Computed values

According to PBEsol+DMFT at 600 K with U = 9.8 eV, lithium nickel oxide (LiNiO₂) (I4₁/a) (u: 9.8, double counting: following, kelvin: 600) has a magnetic ions' share of the states at the poorer edge of the gap by DMFT, taken as 0 if there is no gap or a wide band sets it of 47 %.
According to r²SCAN, gadolinium nickel germanide (GdNiGe₂) (Cmcm) has a largest atomic moment of 7.09 μB, a magnetisation of 0.00 T, a size of the spin polarisation at Fermi level of 0.0 % and a lead of parallel spins over the best other order of -9 meV per magnetic atom.
At the r2SCAN+rVV10 level, La2O2Cl (P4/nmm) shows a volume of 22 Å³ per atom.
According to r2SCAN+U, Ca₃Fe₂O₅Cl₂ (Cmme) has a volume of 14 Å³ per atom.
According to r2SCAN+U, iron hafnium oxide (FeHfO₃) (Pnma) has a formation energy of -2.8 eV per atom.
According to GGA-PBEsol, NaRh2O4H (P-3m1) has a density of 6.18 g/cm³.
According to r2SCAN+rVV10, Tl2Zr(BO3)2 (R-3m) has a density of 6.68 g/cm³, an energy above competing phases of 0 meV/atom and a cohesive energy of 6.15 eV/atom.
At the r²SCAN level, the Fe-Co-Ga compound Fe₅Co₂Ga (P4/mmm) shows a largest atomic moment of 2.89 μB, a magnetisation of 2.13 T, a size of the spin polarisation at Fermi level of 53 % and a lead of parallel spins over the best other order of 200 meV per magnetic atom.